Calculated properties

We ran r²SCAN+rVV10 on a free-standing (011) film of 8 cation layers cut from polar orthorhombic (Pca21) Hf0.5Zr0.5O2 (polar axis c, Hf and Zr in alternate planes, at -1.5% biaxial strain, bare) (remark: not checked against measurements; includes the effect of the field from its faces' net charge; it may have no barrier to the lower form; only metastable) and found that its excess stress per face along the cell's 5.17 Å edge (positive if tensile) is -1.71 N/m, its excess stress per face perpendicular to the cell's 5.17 Å edge (positive if tensile) is 1.75 N/m and its magnitude of the shear excess stress per face along the cell's 5.17 Å edge is 2.35 N/m.